First-principles data

* HfCu4Zn [F-43m, cubic]: GAM DOS within ~0.4 eV of E_F 0.298 states/eV per atom
* Cd2Zn3SSe4 [C2]: DFT-PBEsol bulk modulus B 62 GPa
* ordered ScSBr0.5I0.5 [Pmm2, orthorhombic], tellurium at the bromine position (Te_Br), 1 in 4: DFT (LDA) calculated largest gap near E_F 1.059 eV, calculated electronic gap between occupied and empty levels 0.029 eV
* BaCdO2 [Pnma], (001) surface, 6.0 Å film: HSE03 E_vac − E_CBM 2.9 eV
* Ag2In2GeSe6 [Cc, monoclinic]: SCAN calculated largest gap near E_F 0.780 eV, calculated electronic gap between occupied and empty levels 0.780 eV [measured: optical gap 1.59 eV (single crystal, 200 K)]
* TaIrZn2 (110) surface [F-43m, cubic], 6.5 Å film: hybrid DFT (HSE06) vacuum work function 4.6 eV
* Ga4Al3N3P4 [Cm, monoclinic], sulfur at the nitrogen position (S_N) (next to 4 Al), 1 in 9: PBEsol+D3(BJ) (remark: doubtful) net magnetic moment of the simulation cell (spin only) 0.250 μB, largest atomic spin magnetic moment 0.015 μB
* Mg4AgGa5 (110) surface [P4/mmm, tetragonal], 4.2 Å film: DFT-PBEsol (remark: doubtful) vacuum work function 3.8 eV
* ScAs [P63/mmc], neutral Sc vacancy, 32-atom cell: DFT (r2SCAN) DOS within ~0.4 eV of E_F 0.268 states/eV per atom
* RhCu2Al4 [Cmmm], neutral Cu-on-Rh antisite, 42-atom cell: M06-SX DOS within ~0.4 eV of E_F 0.158 states/eV per atom
* PdGeS2Se [C2/m, monoclinic]: r2SCAN+rVV10 average distance d_avg from Se to the 3 nearest atoms 2.419 angstrom
* KBaVF6 [P3m1, trigonal], neutral missing fluorine atom (Va_F) (site 1 of 2), 27-atom cell: hybrid DFT (HSE06) calculated electronic gap between occupied and empty levels 0.177 eV, net magnetic moment of the simulation cell (spin only) 7 μB, largest atomic spin magnetic moment 2.234 μB